DFT results

Q: What does r2SCAN meta-GGA give for a Zn atom (bonded to 4 O; 3.45 Å from the defect) at an O vacancy (charge 0; the missing O was bonded to 2 In and 1 Ga; nearest metals In at 1.3 Å, In at 1.8 Å, Ga at 2.9 Å, Zn at 3.3 Å and Zn at 3.5 Å) in amorphous In-Ga-Zn oxide (In:Ga:Zn = 1:3:2) (remark: such values missed their lab check; a learned potential made the glass)?
A: The ⁶⁷Zn quadrupole coupling C_Q (eQV_zz/h) is 23.3 MHz and the quadrupole asymmetry parameter η is 0.19.

Task: estimate the r2SCAN+rVV10 result for the reaction H(g) → H(surface) on initially clean Co(0001) after adsorption of 1.6 H atoms per nm² (in-plane supercell area: 0.63 nm2) (remark: this method missed its lab check).
Answer: mean energy of reaction for building up this coverage from zero -2.97 eV

Q: What does r2SCAN+rVV10 give for the reaction 1/2 O2(g) → O(surface) on H-terminated 4H-SiC(000-1) (one H per top C atom) after adsorption of 2.0 O per nm² (in-plane supercell area: 0.98 nm2) (remark: this method missed its lab check on metals; a rebuilt layer, which a real surface needn't reach; on the hexagonally stacked one of this polytype's two terraces)?
A: The mean energy of reaction for building up this coverage from zero is -2.12 eV and the ΔEr averaged over the coverage interval starting at 1.0 nm⁻² and ending at this coverage is -2.43 eV.

Q: What does r2SCAN meta-GGA give for Sn on Hf's site next to Zr on Hf's site in monoclinic HfO2 (space group P21/c) (charge 0) (remark: such values missed their lab check)?
A: The O 1s EB(defective) − EB(pristine) in the initial-state picture for an atom 0.7 Å from the defect centre is 0.14 eV, the O 1s EB(defective) − EB(pristine) in the initial-state picture for an atom 2.3 Å from the defect centre is 0.02 eV, the initial-state O 1s core-level binding-energy shift relative to the perfect crystal (single atom 2.4 Å from the defect center, lower value of the 2 inequivalent sites at that distance) is 0.03 eV, the O 1s BE shift vs. defect-free bulk in the initial-state approximation (single atom 2.4 Å from the defect centre, higher-valued of 2 environments at this distance) is 0.12 eV, the initial-state chemical shift of the O 1s binding energy with respect to the defect-free host, averaged over 2 atoms located 2.9 Å from the center of the defect is 0.01 eV and the initial-state O 1s core-level binding-energy shift relative to the perfect crystal (single atom 3.0 Å from the defect center, lower value of the 2 inequivalent sites at that distance) is -0.22 eV.